| Crystal | Symmetry | System | Theory | Surface formation energy [J/m^2] |
|---|---|---|---|---|
| layered hexagonal AlN | P63/mmc | (10-10) surface, 11.4 Å film | GGA-PBEsol | 1.99 |
| orthorhombic InS | Pnnm | (010) surface, 10.7 Å film | GGA-PBEsol | 0.76 |
| ordered Hf0.5Ti0.5Si | Pmc2_1 | (010) surface, 10.3 Å film | PET-OMat-S (machine-learned potential) | 2.24 |
| Cs2Te | Pnma | (001) surface, 22.8 Å film | GGA-PBEsol | 0.18 |
| YPt2Si2 | P4/nmm | (100) surface, 4.2 Å film | GGA-PBE | 1.32 |
| wurtzite cadmium selenide | P6_3mc | (11-20) surface, 8.6 Å film | PET-OMAD-S (machine-learned potential) | 0.30 |
| rocksalt yttrium mononitride | Fm-3m | (001) surface, 22.1 Å film | GGA-PBE | 0.99 |
| Cu3Al2 | C2/m | (100) surface, 7.1 Å film | GGA-PBEsol | 1.69 |